First-principles data

compound; symmetry; case; theory; remark; result
HfWZn4 intermetallic; F-43m, #216; -; AM05; doubtful: the average over energy may be far from the value at the Fermi level itself, and can even change the other way; density of states N(E) averaged over approximately EF ± 0.4 eV 0.643 states/eV per atom
Sn2Si9C; P3m1; neutral Si-on-Sn antisite (next to 3 C and 1 Si), 36-atom cell; DFT (PBEsol); -; density of states N(E) averaged over approximately EF ± 0.4 eV 0.141 states/eV per atom
HfSeH2; R-3m, #166; 2D sheet, 2 layers; rVV10; -; ionisation energy 5.6 eV
strontium scandium silver telluride (SrScAgTe3); Cmcm, #63; -; HSE06 hybrid DFT; -; average volume per atom 29 Å3/atom
potassium silver carbonate; Ibca, #73; -; HSE06 hybrid DFT; -; "computed largest gap near EF 3.826 eV; computed highest occupied to lowest unoccupied eigenvalue gap 3.826 eV"
AmP; Fm-3m; -; SCAN+rVV10; -; magnetic moment per atom 3.0 Bohr magnetons per atom
Ti2Zr2Se5Te3; P1, #1; As dopant on a Te site (As_Te) (site 2 of 3), 1 in 9; rVV10; -; density of states N(E) averaged over approximately EF ± 0.4 eV 0.351 states/eV per atom
Nb4Ru5Ni intermetallic; C2/m, #12; (110) surface, 8.0 Å film; DFT (PBEsol); -; specific surface energy 2.9 J/m2
Ba8Sn3GeP8; P1; -; HSE06 hybrid DFT; doubtful: it includes the strain energy of another functional's geometry; alloy formation enthalpy from the P21/c parent compounds Ba2GeP2 and Ba2SnP2 4.352 meV per atom
magnesium cobalt nickel nitride (MgCoNi2N); P2/m, #10; O dopant on a N site (O_N), 1 in 6; HSE06 hybrid DFT; doubtful: it includes the strain energy of another functional's geometry; substitution energy -0.8 eV
Ba2CuGa7; Cmm2; In substituting for Ga (site 2 of 5), 1 in 21; r²SCAN+SOC; doubtful: it includes the strain energy of another functional's geometry; substitution energy 0.1 eV
VRb2Cl4Br2(101) surface; I4/mmm, #139; 11.5 Å film; DFT (PBEsol); -; specific surface energy 0.1 J/m2
Ni3ZnAl2 intermetallic; P4/mmm, #123; (110) surface, 6.1 Å film; DFT (PBEsol); -; electron work function 4.8 eV
scandium rhodium germanide (Sc6Rh5Ge); Immm, #71; -; HSE06 hybrid DFT; -; density of states N(E) averaged over approximately EF ± 0.4 eV 0.341 states/eV per atom
VOF; Pnma; N substituting for O, 1 in 8; HSE06 hybrid DFT; -; "computed largest gap near EF 2.612 eV; computed highest occupied to lowest unoccupied eigenvalue gap 2.612 eV; net spin magnetic moment per cell 15 μB; maximum atom-resolved spin moment 1.698 μB"
GaAl4P3As2(010) surface; Cm, #8; 3.9 Å film; DFT (PBEsol); -; conduction band minimum below the vacuum level 3.8 eV
Mo2S3Te; C2/m, #12; neutral Mo on the Te site (Mo_Te), 24-atom cell; r²SCAN50; -; "computed largest gap near EF 2.737 eV; computed highest occupied to lowest unoccupied eigenvalue gap 2.737 eV; net spin magnetic moment per cell 2 μB; maximum atom-resolved spin moment 3.102 μB"
Zr3Sn intermetallic; Pm-3m, #221; (111) surface, 12.7 Å film; DFT (PBEsol); -; density of states N(E) averaged over approximately EF ± 0.2 eV 1.175 states/eV per atom
barium magnesium oxide (BaMgO2); Pnma, #62; (010) surface, 8.7 Å film; r2SCAN meta-GGA; doubtful: it includes the strain energy of another functional's geometry; specific surface energy 1.3 J/m2
titanium silver sulfide (Ti3AgS6); R-3, #148; -; DFT (PBEsol); -; density of states N(E) averaged over approximately EF ± 0.2 eV 0.377 states/eV per atom
Al6As5Sb; R3, #146; Sn dopant on a Sb site (Sn_Sb), 1 in 4; r2SCAN meta-GGA; -; "a 7.036 angstrom; c 20.09 angstrom; mean dopant–neighbour distance over the 4 closest atoms 2.607 angstrom; relative change in volume per atom 0.177 %"
Mg2STe; R3m; (11-20) surface, 8.5 Å film; HISS+SOC; -; conduction band minimum below the vacuum level 2.9 eV
MgSc3In; Cmcm; -; PET-OMat-S (machine-learned potential); -; average volume per atom 23 Å3/atom
scandium vanadium oxide (Sc2VO5); I-4, #82; In dopant on a vanadium site (In_V) (4-fold site), 1 in 5; HSE06 hybrid DFT; doubtful: it includes the strain energy of another functional's geometry; substitution energy 4.4 eV